Mn on Si's site in diamond cubic Si [Fd-3m] (charge -1, spin 2, about Cs symmetry, nucleus: Si with 4 Si at 2.33 to 2.36 Å, 3.89 Å from the atom with the most spin, mean of 2 alike) was studied in HSE06 (remark: may be spin-contaminated), where its site spin magnetisation (Voronoi-cell integration) equals 0.014 electrons, its spin-up minus spin-down s occupation in the atom's PAW sphere equals 0.002 electrons and its p-projected spin magnetization within the atom's PAW sphere equals 0.004 electrons.
Within HSE06, F on the O site in monoclinic hafnia [P21/c] (charge 0, spin 1/2, on the O site with 3 Hf at a mean 2.08 Å, about C1 symmetry, nucleus: Hf with 7 O at 2.05 to 2.24 Å, 3.38 Å from the atom with the most spin) is found to have a site spin magnetisation (Voronoi-cell integration) of 0.029 electrons, a spin-up minus spin-down s occupation in the atom's PAW sphere of 0.001 electrons and a d contribution to the site's PAW-sphere spin magnetisation of 0.028 electrons.
Co at an interstitial site in 4H-silicon carbide (4H polytype, charge 0, spin 1/2, about Cs symmetry, nucleus: Co with 4 C at 1.94 to 2.03 Å and 6 Si at 2.20 to 2.32 Å, part of the defect and with the most spin) was studied in DD-PBE0 on HSE06 geometries (remark: this charge is never the stable one), where its site spin magnetisation (Voronoi-cell integration) equals 0.777 electrons.